Zr5Ge3B (P63/mcm, #193); a learned potential, Reuss's bound at 300 K, on a structure that the potential relaxed and DFT didn't; Reuss bulk modulus at 300 K from a machine-learning interatomic potential: 137.1 GPa
Ni5Al4Sn (P4/mmm); DFT (PBEsol); E_form: -0.53 eV/atom
Rb2SrTa2O7 (I4/mmm, #139); r2SCAN meta-GGA; highest Γ-point phonon frequency without LO–TO splitting: 799 cm^-1; position of the strongest IR band: 138 cm^-1; strongest IR peak intensity normalized to the sum of all IR intensities: 43 %; integrated molar absorption coefficient of the strongest IR line: 6232 km/mol per formula unit; volume-normalised total infrared band strength: 79.48 km/mol per Å³
Rb3Au3Sb2 (R-3m, #166); r2SCAN+rVV10; E_form: -0.51 eV/atom
ordered Rb0.5K0.5TaO3 (Cm, #8); r2SCAN meta-GGA; total magnetic moment per atom: 0.00 μB per atom
BaB2S4 (I422, #97), temperature: 300; Boltzmann equation in PET-MAD, on a structure that the potential relaxed and DFT didn't; direction-averaged lattice thermal conductivity at 300 K from the phonon BTE with a machine-learning interatomic potential: 9.42 W/(m K); highest principal lattice thermal conductivity at 300 K from the Peierls–Boltzmann equation with a machine-learned force field: 22.10 W/(m K); lowest principal lattice thermal conductivity (LTC) at 300 K from a phonon BTE calculation with a machine learning potential (MLP): 3.08 W/(m K); max/min LTC anisotropy at 300 K (MLIP-BTE): 7.17; mean phonon thermal conductivity κ_ph at 300 K for isotopically pure material (Boltzmann transport, machine-learned force field): 9.77 W/(m K); MLIP-predicted mean relative line width of the phonon modes at 300 K from the Peierls-Boltzmann equation: 1.7 %
HfTe3 (C2/m); r2SCAN meta-GGA; solar absorptance α_s (flat surface): 50 %; plasmonic quality factor −ε_1/ε_2 at 633 nm: 0.00; optical reflectance for 633 nm light: 43 %; visible light transmittance of a film 10 nm thick: 30 %
Bi2ZnPdO6 (P21/c); r2SCAN meta-GGA; energy above the convex hull of competing phases: 35 meV atom⁻¹
Li3Bi3Se2S4 (C2/m, #12); r2SCAN+rVV10 (remark: without LO-TO splitting); highest Γ-point phonon frequency: 276 cm^-1
NaIn2S3 (P-3m1); r2SCAN+rVV10; ratio of the two largest principal plasma energies (smaller/larger): 1
LiCa2ScSe4 (Cmmm, #65); r2SCAN meta-GGA; ε_∞: 5.88
Na2S2O5 (P21/m, #11); r2SCAN meta-GGA; E_form: -1.62 eV/atom [experimental value: Na2S2O5 (P21/c): formation enthalpy = -1460.7 kJ/mol (298 K)]
ZnAlSbTe (Cc, #9), wavelength: 2090; at 2090 nm, r2SCAN carried to HSE06's gap by Miller's rule; maximum phase-matched effective nonlinear coefficient at 2090 nm: 42.05 pm/V; phase-matched figure of merit d_eff²/n³ at 2090 nm: 64.21 pm²/V²; d_powder(2090 nm): 56.28 pm/V; maximum second-order NLO coefficient d with the second harmonic co-polarized with the 2090 nm pump: 79.56 pm/V
thallium antimonide (TlSb) (Pm-3m, #221); r2SCAN+rVV10; density: 9.50 g/cm3; energy above the convex hull of competing phases: 215 meV atom⁻¹; E_coh: 2.36 eV/atom; DOS(E_F): 0.57 per eV per atom
Y2ScTc (Pnma, #62); r2SCAN meta-GGA; E_form: -0.08 eV/atom
NiSi4 (P-3m1, #164); r2SCAN meta-GGA; average volume per atom: 17.1 Å3/atom